DFT results

compound; symmetry; system; method; length of the most stretched Zn–O bond at 12.5% tensile strain [angstrom]; length of the most stretched Zn–O bond at 15% tensile strain [angstrom]; length of the most stretched Zn–O bond at 17.5% tensile strain [angstrom]; length of the most stretched Zn–O bond at 19% tensile strain [angstrom]; length of the most stretched Zn–O bond at 19.6% tensile strain [angstrom]; length of the most stretched Zn–O bond at 20% tensile strain [angstrom]
zinc oxide ZnO; No. 186; wurtzite, uniaxial tension along [2-1-13], all other stress components relaxed; DFT-r2SCAN; 2.020; 2.036; 2.056; 2.066; 2.071; 2.075